Within rev-vdW-DF2, cleavage of iodine from surface-bound SiI3CH3, with SiI2CH3 and I both staying adsorbed, on tetragonal MoSi2(112) terminated by silicon (remark: this method missed its lab check) is found to have a reaction barrier measured from the adsorbed reactant of 0.31 eV and a transition-state energy relative to the gas-phase reactant of -0.47 eV. CH2CNHCH adsorbed on the Co (0001) facet was studied in rev-vdW-DF2 (remark: this method missed its lab check), where its formation energy (gas-phase references: CH4, NH3, H2) equals 3.61 eV. Within LDA, Ca-doped rocksalt Al0.67Sc0.33N with 12.5% cation substitution and charge-compensating vacancies on 4.17% of the nitrogen sites (stress-free, one quasi-random Al26Sc16Ca6N46 cell) (remark: not checked against measurements) is found to have an a-axis length of 4.297 Å. Within rev-vdW-DF2, the reaction IrCp(CO)2* → Ir(CO)2* + (Cp)* on Al/Ir-terminated IrAl(110) (remark: this method missed its lab check; DFT didn't follow the whole path) is found to have a reaction barrier measured from the adsorbed reactant of 0.52 eV and a transition-state energy relative to the gas-phase reactant of -2.34 eV. tetragonal PtHg2 [P4/mmm] (r2SCAN structure) was studied in LAK + Boltzmann transport with a constant relaxation time (remark: the same calculation in r2SCAN missed its lab check on Hall coefficients for a constant mean free path; the lattice has imaginary phonons at 295 K in one or more functionals; the mean Hall coefficient's sign depends on the scattering that is assumed), where its low-field Hall coefficient R_0 for H ∥ a at T = 295 K equals -1.20 ×10⁻¹⁰ m³/C, its low-field ordinary R_H (295 K, H ∥ c) equals 0.223 ×10⁻¹⁰ m³/C and its orientation-averaged normal Hall coefficient at 295 K (low field, negative for n-type conduction) equals -0.722 ×10⁻¹⁰ m³/C. Within harmonic transition-state theory on RPBE//rev-vdW-DF2, SiF2CH3* dissociation to SiFCH3* + F* on Si-terminated IrSi(011) (cell axes ordered b < a < c) is found to have a log10 of the rate constant of the forward reaction in s⁻¹ at 200 °C of 11.3, a log10 of the rate constant of the forward reaction in s⁻¹ at 300 °C of 11.5, a log10 of the rate constant of the forward reaction in s⁻¹ at 400 °C of 11.6 and a lg(k_rev/s⁻¹) at 300 °C, site-normalised, unit coverages of 6.0. An N atom (in C8H20HfN2; bonded to 2 C and Hf; one of 2 alike) of the adsorbed product of the step O-H* + O-Hf(NEt2)3* → (O)2Hf(NEt2)2* + HNEt2 (earlier: Hf(NEt2)4 binds at O-H and loses NEt2 as HNEt2) on OH-terminated amorphous SiO2 (4.1 OH nm⁻²) (coverage 0.69 per nm²) was studied in r2SCAN+rVV10 (remark: one small patch, and a learned potential made the glass; the surface is metastable, as it has a lower form; the product may have lower forms), where its shortest N–C bond equals 1.45 Å, its d_max(N–C) equals 1.46 Å, its d(N–Hf) equals 2.01 Å and its z coordinate relative to the highest non-hydrogen atom of the slab without adsorbate equals 0.6 Å. Within PBE0-D3(BJ), the gas-phase reaction Fe(PF3)4 → Fe(PF3)3 + PF3 (remark: this method missed its lab check) is found to have a BDE at 298 K of 146.6 kJ/mol and a reaction entropy at a temperature of 298 K and a pressure of 1 bar of 177 J/(mol K). the process SiCl3(g) + e⁻ → SiCl2(g) + Cl⁺(g) + 2e⁻ was studied in r2SCAN-D4//ωB97X-D3(BJ) (remark: not checked against measurements), where its reaction threshold energy from thermochemistry at 0 K equals 16.17 eV. Within r2SCAN, Cl on Al's site in Al3Hf [I4/mmm] (the 4d Al site, D022 structure) (remark: not checked against measurements) is found to have a formation energy above that of the most favorable Cl site, at the Al-rich extreme where the formation energy of a native defect falls to zero of 0.96 eV, a formation energy above that of the most favorable Cl site, at the Hf-rich extreme where the formation energy of a native defect falls to zero of 0.49 eV and a relative formation energy of Cl (most stable site = 0) at chemical potentials midway between the two limits of 0.49 eV. Within rev-vdW-DF2, the reaction MoH2Cp2* → MoH2(Cp)* + (Cp)* on Mo/N-terminated β-Mo2N(001) (remark: it probably has a faster way to split) is found to have a stretched Mo-C bond length in the TS geometry (bond breaking) of 3.11 Å, an imaginary frequency of the transition state (magnitude, rigid slab) of 37 cm-1, a net charge on the adsorbate at the saddle point (Bader partitioning) of -1.02 e and an E_ZPE(TS) − E_ZPE(IS) of 0.00 eV. Within r2SCAN+rVV10//rev-vdW-DF2, the reaction W((CH3)3CN)(N(CH3)2)2* → W(N(CH3)2)2* + (CH3)3CN* on W(110) (remark: the same calculation in rev-vdW-DF2 missed its lab check) is found to have a reaction barrier measured from the adsorbed reactant of 1.09 eV. Within r2SCAN+rVV10, the etch step *Ga + *AsH2 + HF(g) → *Ga-F + AsH3(g) (HF turning AsH2 into AsH3; once the site has reacted with 1 HF) on GaAs(110), with one OH on each top Ga and one H on each top As (1.35 nm² cell) (remark: the surface is metastable, as it has a lower form) is found to have a change in zero-point energy on adsorption, before reaction of 0.07 eV. the HfH2 + O⁻ channel of DEA to gaseous Hf(O)H2 was studied in CCSD(T)//ωB97X-D3(BJ) (remark: not checked against measurements), where its reaction threshold energy from thermochemistry at 0 K equals 6.52 eV. The reaction [CH3S]* + Ru(EtCp)2 → EtCp* + [CH3S]Ru(EtCp) (Ru(EtCp)2 = bis(ethylcyclopentadienyl)ruthenium) at a full inhibitor layer of methanethiol (bound by MeSH → CH3S* + ½ H2; 6.3 per nm²) on clean Ru(0001) (1.57 nm² cell) was studied in r2SCAN+rVV10 (remark: not checked against measurements; from a constrained structure, not a true saddle), where its TS energy relative to separated reactants equals 4.00 eV and its reaction barrier from the adsorbed state equals 4.68 eV. Within rev-vdW-DF2//r2SCAN+rVV10, bis(ethylcyclopentadienyl)ruthenium adsorbed on a full inhibitor layer of acetylacetone (enol) (bound by Hacac + OH* → C5H7O2* + H2O; 2.8 per nm²) on Co native oxide surface model: wurtzite CoO(0001), 5.7 OH/nm², all bridging (1.40 nm² cell) (remark: not checked against measurements; this method nearly closes the oxide's gap) is found to have a molecular adsorption energy (negative if bound) of -0.69 eV. Within r2SCAN on r2SCAN+rVV10 geometries, an unsupported (-111) nanosheet comprising 6 cationic layers of m-ZrO2 (P21/c) (bare, doped with 1 Si for Zr per 44 Å² cell, dopants in the outermost cation layer) (remark: not checked against measurements) is found to have a silicon doping energy ΔE for film + SiO2 (α-cristobalite) → doped film + ZrO2 (monoclinic) of 1.013 eV per Si and a change in the vacuum level difference across the slab relative to the undoped slab (surface closer to the dopants minus surface farther away) of 0.70 eV. Within ωB97X-D3(BJ), gaseous SiCl(NH2)2⁺ (singlet, cation of: diamidochlorosilicon) is found to have a silicon–chlorine distance of 1.959 Å, a center–ligand internuclear distance R(Si–N) of 1.639 Å, a Cl–Si–N angle of 119 deg and a θ(N–Si–N) of 122 deg. Within r2SCAN, B on C's site next to O on C's site in 4H-SiC [P63mc] (4H polytype, charge -1, on the C site with 4 Si at 1.89 Å, atom: O with 2 Si at 1.67 Å, part of the defect) is found to have an O Bader charge q (ground state) of -1.67 e. Within r2SCAN, a Be(In) center in cubic indium oxide (on the In site with 6 O neighbours at a mean 2.19 Å, net spin 1 μB at charge 0 and 0 μB at charge -1) (remark: the same atoms are lower as another defect) is found to have a mass-weighted displacement ΔQ between charge states 0 and -1 of 2.40 amu^½ Å and a largest atomic displacement between the 0 and -1 charge states of 0.14 Å. wurtzite-structure Al0.75Sc0.25N with 16.7% of its cation sites occupied by Ga (stress-free, one quasi-random Al28Sc12Ga8N48 cell, lowest unconstrained path found for polarization reversal in 48 formula units) was studied in r2SCAN (remark: not checked against measurements), where its activation barrier for ferroelectric switching equals 76.3 meV per formula unit. the aqueous cleavage of the Si-N bond of Si(OH)3-NHSiF3 (a cluster model of silicon nitride) by acid hydrolysis with H3O⁺ (3 further explicit waters, etchant at 1 mol/L, associative path) was studied in r2SCAN-D4/SMD//B3LYP-D4 (remark: this method missed its lab check; probably too high, as the hydronium must stay beside the bond; ωB97M-V's Si-N barriers are far below those from measured etch rates), where its Δ‡G at 25 °C (greatest increase from the reactants or any preceding local minimum) equals 77.6 kJ/mol and its log10 of the Eyring rate constant per bond (s⁻¹) at 25 °C and 1 M etchant equals -0.8. The etch step (*Ge)2(*GeF)GeF + HF(g) → (*Ge)2GeF2 + *GeHF (HF breaking the Ge-Ge dimer bond) on Ge(100)-(2×1), with one F on each dimer atom (1.28 nm² cell) was studied in RPBE//r2SCAN+rVV10 (remark: r2SCAN+rVV10 missed its lab check on barriers), where its activation energy E_a with respect to the adsorbed reactant state equals 1.09 eV, its barrier height relative to the separated reactants equals 1.07 eV and its reverse activation barrier equals 1.27 eV. AlH2F adsorbed on Ir(111) was studied in RPBE//rev-vdW-DF2 (remark: the same calculation in rev-vdW-DF2 missed its lab check; a bond is so stretched that an adsorbate may be little more than its pieces), where its adsorption energy E_ads (negative = bound) equals -3.45 eV and its formation energy relative to Al(s), HF(g) and H2(g) equals -3.86 eV.